Simulation summary

| Crystal | Space group | Case | Theory | Remark | Result |
|---|---|---|---|---|---|
| InAl3P3Sb | P3m1, #156 | - | DFT-LDA | - | E_form -0.36 eV/atom |
| LaPd2Au2Ag | Imm2, #44 | - | r2SCAN+SOC | - | atomic volume 19.3 Å³/atom |
| TaNbPdNi | P4mm, #99 | - | DFT (PBEsol) | - | electrical resistivity at 300 K 21.9 micro-ohm cm |
| Cs2MoOBr5 | I4mm, #107 | -3% equibiaxial strain in (001) | r2SCAN meta-GGA | - | lowest zone-center optical phonon frequency (negative if imaginary) 16.99 cm⁻¹ |
| Pt7Au | Fm-3m, #225 | - | r2SCAN meta-GGA | doubtful | DOS within ~0.2 eV of EF 1.480 states/eV per atom |
| Eu2Mg2SiGe | Pmc21, #26 | - | r2SCAN meta-GGA | - | net spin moment 2.33 μB per atom |
| Sn3Se4Te2 | P-3m1, #164 | - | r2SCAN+rVV10 | doubtful: it includes the strain energy of another functional's geometry | E_form -0.31 eV/atom |
| SrPb2S3 | P-3m1, #164 | - | SCAN+rVV10 | - | conduction-band effective mass 0.25 mₑ |
| SrCa2TeO6 | R-3 | - | MACE-MPA-0+D3(BJ) (machine-learned potential) | without LO-TO splitting | highest Γ-point phonon frequency 686 cm⁻¹ |
| SrMgO4 | C2 | - | DFT (PBEsol) | - | direction-averaged hole mass mh (harmonic mean) 1.796 mₑ; modulus of rigidity (Hill average) 38.55 GPa; Young's modulus E in the Hill approximation 102.6 GPa; Voigt-Reuss-Hill Poisson ratio ν_VRH 0.330; longitudinal wave velocity of the polycrystalline aggregate 6.151 km s⁻¹ |
| ZrNbAl4 | F-43m, #216 | - | PBEsol+DMFT | - | largest screened d-shell local moment in the paramagnetic phase 0.088 Bohr magnetons; largest instantaneous d-electron local moment 1.746 Bohr magnetons; quasi-particle mass in units of the bare band mass 1.044 |
| Ag2Zn | I4/mmm, #139 | -1.2% equibiaxial strain in (100) | M11-L | - | DOS within ~0.2 eV of EF 0.292 states/eV per atom; average Fermi velocity 11.24 10⁵ m/s |